Calculations on AgF₄La (No. 123) with HISS yield a theoretical smallest direct gap of 5.853 eV.

With hybrid DFT (HSE06), we obtain for a (001)-oriented NaO₂ surface (No. 205) (10.9 Å thick layer) a theoretical smallest direct gap of 2.375 eV.

With N12-SX, we obtain for a (110)-oriented AlCl₆Fr₂K surface (No. 225) (15.0 Å thick layer) a theoretical smallest direct gap of 5.259 eV.

Calculations on a (010)-oriented ordered Hg₀.₅Zn₀.₅Se surface (No. 8) (4.1 Å thick layer) with HISS yield a theoretical smallest direct gap of 2.773 eV.

With hybrid DFT (HSE06), we obtain for HgPb₂S₃ (No. 12) a theoretical smallest direct gap of 1.760 eV.

With SOGGA, we obtain for a freestanding sheet of GaSe (No. 12) (layer count 1) a theoretical smallest direct gap of 2.052 eV. As measured, bulk GaSe (ε, P-6m2) has a smallest direct gap of 2.03 eV (single crystal, optical absorption).

Calculations on a freestanding sheet of MoSeTe (No. 58) (2-layer slab) with HSE06+D3 yield a theoretical smallest direct gap of 1.637 eV.

With HSEsol, we obtain for a (11-20)-oriented ordered Mg₀.₂₅Hg₀.₇₅Te surface (No. 160) (4.6 Å thick layer) a theoretical smallest direct gap of 2.239 eV.

With BEEF-vdW, we obtain for a film with its surfaces parallel to the (001) planes of GeTe₂ (thickness of about 12 Å, with substitution of the outermost Te by Se) a theoretical smallest direct gap of 0.502 eV.

Calculations on a film with its surfaces parallel to the (001) planes of ordered Sc₀.₅Al₀.₅N (around 8 Å thick, {100} surface in the parent cubic setting, substitutional Y on the outermost Sc sites) with hybrid DFT (HSE06) yield a theoretical smallest direct gap of 0.259 eV.

With DFT-PBEsol, we obtain for a (100)-oriented Ag₂S₂SnTe surface (No. 36) (12.3 Å thick layer) a theoretical smallest direct gap of 1.005 eV.

With optPBE-vdW, we obtain for the (100) surface of Cd4ZnSeTe4 (I-4m2) (9.0 Å film) a theoretical smallest direct gap of 1.257 eV.

Calculations on a (100)-oriented ordered PbSnSe₀.₅Te₁.₅ surface (No. 12) (21.8 Å thick layer) with WC yield a theoretical smallest direct gap of 0.377 eV.

With TASK, we obtain for a (110)-oriented AgC₂K surface (No. 123) (9.0 Å thick layer) a theoretical smallest direct gap of 3.604 eV.

Calculations on a (100)-oriented GeO₄Ra₂ surface (No. 139) (10.1 Å thick layer) with DFT-PBEsol yield a theoretical smallest direct gap of 1.443 eV.

Calculations on a (110)-oriented AlF₄Na surface (No. 63) (10.6 Å thick layer) with HSEsol yield a theoretical smallest direct gap of 8.378 eV.

With HISS, we obtain for a freestanding sheet of Al₂GaTe₃ (No. 12) (layer count 1) a theoretical smallest direct gap of 2.666 eV.

Calculations on a (10-10)-oriented Ca₃STe₂ surface (No. 194) (3.7 Å thick layer) with sX-LDA yield a theoretical smallest direct gap of 0.957 eV.

With optB86b-vdW, we obtain for a freestanding sheet of O₃Sn₂Zn (No. 59) (2-layer slab) a theoretical smallest direct gap of 1.508 eV.

Calculations on a (100)-oriented La₂O₅Re surface (No. 87) (8.9 Å thick layer) with hybrid DFT (HSE06) yield a theoretical smallest direct gap of 1.839 eV.

Calculations on a (11-20)-oriented F₆PbPd surface (No. 166) (3.7 Å thick layer) with hybrid DFT (HSE06) yield a theoretical smallest direct gap of 3.601 eV.

Calculations on a (100)-oriented BrCl₃Cs₂Sn surface (No. 107) (13.7 Å thick layer) with mBEEF yield a theoretical smallest direct gap of 2.265 eV.

With HSEsol, we obtain for a freestanding sheet of Sb₆Se₂Te₇ (No. 8) (2-layer slab) a theoretical smallest direct gap of 0.713 eV.

With hybrid DFT (HSE06), we obtain for a (100)-oriented HNSr surface (No. 107) (9.4 Å thick layer) a theoretical smallest direct gap of 1.128 eV.